Simulation summary

At the r2SCAN level, lanthanum cobalt boride (La$_5$Co$_2$B$_6$) in R-3m, #166 shows a Re ε$_r$ at 633 nm wavelength of 7.6 and an imaginary relative permittivity (2nk) at 633 nm of 31.
According to r2SCAN, the Cu-Ag compound Cu$_5$Ag$_2$ in I4/mmm, #139 has a Re ε$_r$ at 633 nm wavelength of -12 and an imaginary relative permittivity (2nk) at 633 nm of 6.4.
At the r2SCAN level, Ca2Ni5Si4 in Fmmm shows a Re ε$_r$ at 633 nm wavelength of -2.1 and an imaginary relative permittivity (2nk) at 633 nm of 10.
According to r2SCAN, Mg6AuSn2 in Immm has a Re ε$_r$ at 633 nm wavelength of 4.6 and an imaginary relative permittivity (2nk) at 633 nm of 7.6.